## Nb2O8Sr3 in #166
hybrid DFT (HSE06) results
formation enthalpy: -2.97 eV atom⁻¹

## fcc Co, H(i)
DFT (r2SCAN) results
binding energy for single-H insertion: -0.40 eV
ΔV on adding one H atom: 2.4 Å3
change in total cell magnetisation on addition of one hydrogen atom: -0.31 μ_B
drop in the cell's total magnetization with one H atom added: 0.31 μ_B

## SiSeS in P21/c
QSGW with the vertex results
QP energy gap at the vertex-corrected QSGW level: 4.61 eV
minimum direct band gap from QSGW with vertex corrections: 4.66 eV

## VNiGa in P63/mmc
DFT (r2SCAN) results
crystallographic density Dx: 7.75 g/cc
formation energy with respect to competing phases: -12 meV/atom
cohesive energy per atom: 4.40 eV atom⁻¹
density of states at the Fermi energy: 0.57 per eV per atom